Computed values

rutile titanium(IV) oxide (space group P4$_2$/mnm), $\mathrm{Os_{Ti}}$ defect, charge +2, spin 1, about C2h symmetry, nucleus: Ti with 6 O at 1.90 to 2.10 Å, 3.65 Å from the atom with the most spin, mean of 2 alike
functional: r2SCAN on HSE06 geometries
remark: not checked against measurements; the sign means little, as η is near 1
C$_Q$(⁴⁷Ti): -22.2 MHz